{"formula": "α-cristobalite SiO2(101) with 4.9 single silanols per nm²", "case": "etch step (*O)SiF3 + HCl(g) → *OH + SiClF3(g) (HCl breaking the last Si-O back bond; once the site has reacted with 2 HF), 1.63 nm² cell", "xc": "transition-state theory on r2SCAN+rVV10", "remark": "this method missed its lab check on barriers", "log10 of the rate of crossing the barrier in s⁻¹ (from the gas at 1 Torr, per free site, 25 °C)": -12.7, "log10 of the rate of crossing the barrier in s⁻¹ (from the gas at 1 Torr, per free site, 250 °C)": -6.5, "log10 of the rate of crossing the barrier in s⁻¹ (from the gas at 1 Torr, per free site, 600 °C)": -3.1, "log10 of the rate constant of crossing the barrier in s⁻¹ (from the adsorbed state, 25 °C)": -10.5, "log10 of the rate constant of crossing the barrier in s⁻¹ (from the adsorbed state, 250 °C)": -1.0, "log10 of the rate constant of crossing the barrier in s⁻¹ (from the adsorbed state, 600 °C)": 4.0}